DFT results

1. LaPd2GeSb in P4/nmm: SCAN density of states within about 0.2 eV of the Fermi level 0.401 states/eV per atom
2. C<sub>25</sub>H<sub>20</sub>BrNO<sub>3</sub> in P1, No. 1: rVV10 lowest optical phonon at the zone centre (negative if imaginary) 16.99 cm⁻¹
3. EuCuTeF in P4/nmm, No. 129: B3PW91 largest spin moment on one atom 6.711 μB
4. Co<sub>3</sub>Ni<sub>3</sub>In<sub>2</sub> in R3m, No. 160: PET-OMat-S (machine-learned potential) lowest optical phonon at the zone centre (negative if imaginary) 52.67 cm⁻¹
5. CuNiO<sub>2</sub> in R-3m, No. 166, in the unit cell of CuFeO<sub>2</sub>: MS0 (remark: doubtful: a control may not isolate what it is meant to, or may not be quite as described) magnetic moment 0.25 μB per atom
6. L21 MnCo<sub>2</sub>Ge: DFT (PBEsol) volume 11.3 Å³ per atom
7. Sc<sub>5</sub>Mn<sub>4</sub>Pd in P4/mmm, No. 123: DFT (r2SCAN) volume 19.2 Å³ per atom
8. MoSeTe in P3m1, No. 156: hybrid DFT (HSE06) computed band gap 0.00 eV
9. Ga<sub>4</sub>BPAs<sub>4</sub> in Imm2, No. 44: PBE0 computed smallest direct gap 1.623 eV
10. Y3Sc3Ta2O14 in C2: DFT (r2SCAN) volume 12.5 Å³ per atom
11. La3In3Se2S4 in P1: DFT (PBEsol) computed band gap 1.01 eV
12. Ga<sub>2</sub>TeSe in P-6m2, No. 187: r²SCAN+D3(BJ) formation energy -0.52 eV per atom
13. MgCdSn<sub>2</sub>O<sub>6</sub> in R3, No. 146: mBJ hole mass (harmonic mean over directions) 2.523 m_e
14. C<sub>6</sub>H<sub>2</sub>Cl<sub>2</sub>O<sub>4</sub> in P2<sub>1</sub>/c, No. 14, at 6 GPa: rVV10 electron effective mass 2.48 electron masses
15. Fe3In2B2 in Cmmm, no spin: DFT (r2SCAN) (remark: doubtful: it includes the strain energy of another functional's geometry) energy relative to the ferromagnetic start 476.8 meV per Fe atom
16. Mo<sub>3</sub>Cu in Pm-3n, No. 223: vdW-DF3-opt1 density of states within about 0.2 eV of the Fermi level 0.781 states/eV per atom
17. TiV2AlC2 in P63/mmc: DFT (PBEsol) (remark: without LO-TO splitting) highest zone-center phonon 695 cm⁻¹
18. Zr2TiVS8 in P-3m1, at 4 GPa: DFT-LDA volume 17.4 Å³ per atom
19. MgCdHg<sub>2</sub>Se<sub>4</sub> in P3m1, No. 156, ordered, space group P3m1, 10% unlike pairs: SCAN+rVV10 (remark: doubtful: it includes the strain energy of another functional's geometry) energy relative to the P3m1 order with 20% unlike pairs -1.310 meV/atom
20. ZnWO<sub>4</sub> in C2/c, No. 15: hybrid DFT (HSE06) computed band gap 4.57 eV
21. Ba2Sr4N3H3 in C2/m, +0.5% biaxial strain in the (010) plane: PET-MAD-S 1.6 (machine-learned potential) volume 21.0 Å³ per atom
22. Sc2AsTe in R-3m, +2% uniaxial strain along [11-20]: DFT-LDA density of states within about 0.2 eV of the Fermi level 0.460 states/eV per atom, mean Fermi velocity 4.752 10⁵ m/s, energy relative to the unstrained cell 3.081 meV/atom, uniaxial stress, positive in tension 2.220 GPa
23. Ba<sub>2</sub>CuO<sub>3</sub> in Immm, No. 71: MS2 computed band gap 0.00 eV
24. Na2ZnCdAs2 in P-4m2: DFT (r2SCAN) volume 21.9 Å³ per atom
25. Y<sub>3</sub>P<sub>2</sub>Bi in P-3m1, No. 164, at 1 GPa: hybrid DFT (HSE06) density of states within about 0.4 eV of the Fermi level 0.171 states/eV per atom
26. Al4IrLu2Ni in Amm2, #38, +1.5% (010) biaxial strain: MACE-MPA-0 (machine-learned potential) volume 17.9 Å³ per atom
27. MgAg<sub>2</sub>GeSe<sub>4</sub> in Ama2, No. 40: hybrid DFT (HSE06) onset of strong absorption (10 per μm) 2.401 eV, reflectance at 589 nm 22.08 %, refractive index at 589 nm 2.755, extinction coefficient at 589 nm 0.207, refractive index at 193 nm 2.378, extinction coefficient at 193 nm 1.484
28. FePtCu<sub>2</sub> in I-4m2, No. 119: DFT (r2SCAN) formation energy -0.13 eV per atom
29. TaTi<sub>2</sub>W<sub>3</sub>Al<sub>2</sub> in C2, No. 5: PET-OMAD-S (machine-learned potential) volume 15.6 Å³ per atom
30. Co<sub>2</sub>PtCu in P4mm, No. 99: PET-OMat-S (machine-learned potential) formation energy 0.00 eV per atom
31. Ga<sub>4</sub>SbBi<sub>3</sub> in P-43m, No. 215: WC computed band gap 0.00 eV
32. ilmenite CdSnO<sub>3</sub> in R-3, No. 148, uniaxial strain ∥ [1-100]: +2.4%: DFT (PBEsol) computed band gap 1.00 eV; vs lab value: unstrained CdSnO3 (ilmenite, R-3): band gap 3.07 eV